Simulation summary

thermal ALD of Mo on Mo(110) using MoBr4 and HCOOH, doses: 10 Pa for 2 s then 100 Pa for 10 s, with 5 s purges by a mean-field microkinetic model on rev-vdW-DF2 (worse than guessing on published processes) (remark: this model missed its lab check; no growth of Mo, with solid MoBr2 favoured; that may be false, as this functional puts deposition too far uphill) => net Mo atom uptake per ALD cycle at 100 °C 0.00 atoms/nm², net Mo atom uptake per ALD cycle at 200 °C 0.00 atoms/nm², net Mo atom uptake per ALD cycle at 300 °C 0.00 atoms/nm²
amorphous InGaZnO4, reaction Zn-O + H2O → Zn-OH + H-O of one molecule with one Zn-O bond, at one 1.97 Å bond picked for a low transition state, with the attacked Zn bonded to 4 O, and the leaving O to 2 Zn and 2 In at angles of 84°, 113° and 166° to the bond by PBE0-D3(BJ) on r2SCAN+rVV10 geometries (remark: the same calculation in r2SCAN+rVV10 missed its lab check on reaction energies; a learned potential made the glass; other bonds change too; the search is unsure in glasses with a metal; the attacked bond doesn't fully break) => product-state energy with the free molecule plus empty glass as the zero of energy (negative = more stable) -0.33 eV
the reaction cyclo[C(CHCH)CCCHCH]* → cyclo[C(CHC)CCCHCH]* + H* on Ru(10-15) by RPBE//rev-vdW-DF2 (remark: not checked against measurements) => energy of reaction with all species adsorbed separately -0.32 eV
ZnO in P63mc, N on O's site at the threading screw (c-type) dislocation, Burgers vector [0001], line along [0001], lowest core structure found, one defect per 10.4 Å of line by HSE06 on r2SCAN geometries (remark: the same calculation in r2SCAN missed its lab check in Si) => segregation energy to the dislocation with E_F at VBM + 0.39 eV, sign chosen so that positive means attraction 3.67 eV, segregation energy to the dislocation with E_F at VBM + 2.42 eV, sign chosen so that positive means attraction 0.61 eV
alpha-quartz SiO2 in P3_221, no. 154, hydrogen–hydrogen complex (H_i–H_i), charge state 0, C2 symmetry by RPBE at r2SCAN's lattice => d(H–H) at the defect 0.734 angstrom
o-HfO2 (Pbcn), at the equilibrium lattice parameters by r2SCAN meta-GGA (remark: not checked against measurements) => E − E_Pca2_1 20.4 meV per formula unit
gas-phase ion-pair formation e⁻ + Si(tBu)F2 → SiF2⁻ + tBu⁺ + e⁻ by r2SCAN-D4//ωB97X-D3(BJ) (remark: not checked against measurements) => 0 K thermochemical threshold energy 7.75 eV
one N atom replacing one O atom in amorphous In-Zn oxide (In:Zn atomic ratio 2:1), site: O, original bonds: O–In 2.04 Å, O–In 2.05 Å, O–In 2.11 Å by r2SCAN meta-GGA (remark: a learned potential made the glass; not checked against measurements, and a related check on crystals missed; a single hole may be bound too weakly; one site in one model; includes a lasting rearrangement of the glass) => donor level (0/+1) below E_c 0.34 eV, donor level (0/+1) above E_v 0.48 eV
clean Si(100)-p(2×2) with buckled dimers, C atom (bonded to 3 H and C) of intact adsorbed Pt(MeCp)Me3, adsorption density 0.85 nm⁻² by r2SCAN on r2SCAN+rVV10 geometries (remark: partly dissociated, with a bond stretched by over 18%; at best metastable, as a reacted form is lower) => ground-state Bader charge of C 0.00 e, Bader charge of C with the core hole (hole charge included) -1.14 e, change in adsorbate Bader electron population from the ground state to the core-hole state (overestimates electron transfer) 0.17
oxidation of the Ge–H bond in the Ge cluster model Ge(GeH3)2F-H by peracetic acid in aqueous solution, concerted oxidation pathway, an alternative to the lowest one located, 3 additional explicit waters, etchant concentration 1 mol/L by PBE0-D3(BJ)/SMD//B3LYP-D4 (remark: this method missed its lab check; ωB97M-V's barriers for Ge and SiGe are far above those from measured etch rates) => overall free-energy barrier ΔG‡ (25 °C, largest climb from the reactants or any earlier minimum) 96.4 kJ/mol